According to PET-MAD-S 1.6 (machine-learned potential), orthorhombic PdRh$_{2}$La$_{2}$Ge$_{3}$ in No. 38 has a formation enthalpy of -1.02 eV per atom. At the PET-OMat-S (machine-learned potential) level, trigonal W$_{7}$Ta$_{2}$ in No. 164 shows a bulk elastic modulus of 271 GPa. According to MACE-MPA-0 (machine-learned potential), orthorhombic Pd$_{4}$FeTa in No. 65 has a formation enthalpy of -0.31 eV per atom. According to HSE06, a two-dimensional structure of PbFI has an ionization potential of 7.21 eV. At the r2SCAN level, tetragonal Ga$_{2}$Ir$_{3}$Fe in No. 123 shows a density of states within about 0.2 eV of the Fermi energy of 0.275 states/eV per atom, a near-E$_{F}$ spin polarization of -38.12 % and a largest local spin magnetic moment μ$_{spin}$ of 3.345 Bohr magnetons. At the optPBE-vdW level, tetragonal CoIrSc$_{4}$ in No. 123 shows a net spin moment of 0.12 μB/atom. At the PBEsol+DMFT level, tetragonal AuRhFe in No. 129 shows a highest long-lived on-site d-electron moment in the paramagnetic (PM) phase of 2.490 Bohr magnetons and a largest instantaneous d-shell moment m$_{inst}$ of 2.752 Bohr magnetons. According to SCAN, orthorhombic Ni$_{2}$PtMn$_{3}$ in No. 65 (remark: not the ground state) has a density of states within about 0.2 eV of the Fermi energy of 0.330 states/eV per atom, a near-E$_{F}$ spin polarization of -3.47 % and a largest local spin magnetic moment μ$_{spin}$ of 3.825 Bohr magnetons. According to LDA, L12 Al$_{3}$Pu (under biaxial strain of +4.5% in the (001) plane) (remark: doubtful: the result may have an error that comes from the set-up or the analysis) has a largest local spin magnetic moment μ$_{spin}$ of 4.811 Bohr magnetons. At the PBEsol level, monoclinic Pd$_{2}$Pt$_{2}$La$_{4}$As$_{3}$P in No. 8 (Cm ordering) shows a volume of 21.4 Å^3/atom. At the r2SCAN+rVV10 level, CuAu-ordered Ga$_{2}$PAs (under biaxial strain of +2% in the (001) plane) shows an E(ε) − E(0) of 7.829 meV/atom and a mean in-plane normal stress in the tension-positive convention of 2.743 GPa. According to PET-OMat-S (machine-learned potential), tetragonal CuCo$_{9}$Fe$_{2}$ in No. 123 has a lowest optical phonon frequency at Γ (imaginary shown as negative) of 100.1 cm⁻¹.